DFT results

| crystal | symmetry | system | method | theoretical bandgap [eV] | measured |
|---|---|---|---|---|---|
| Nb2V2O7F5 | P1 | - | PBE+U | 1.77 | - |
| RbCrI3 | P-1 | - | r2SCAN+rVV10 | 0.95 | - |
| monoclinic Ga$_2$Se$_3$ | - | - | r2SCAN+D3 | 1.67 | band gap 1.98 eV (β, 300 K, indirect, optical absorption) |
| Zr9Ni11 | I4 | no spin | DFT (r2SCAN) | 0.00 | - |
| UPdAsH | P3m1, trigonal | - | DFT (r2SCAN) | 0.00 | - |
| Ni$_8$Te$_3$ | P$\bar{3}$m1, trigonal | - | r2SCAN+rVV10 | 0.00 | - |
| Cs$_2$Pd$_3$Se$_4$ | Fmmm, orthorhombic | - | HSEsol | 1.83 | - |
| NaB$_3$CN$_2$ | Pm, monoclinic | spin-restricted | DFT (r2SCAN) | 1.67 | - |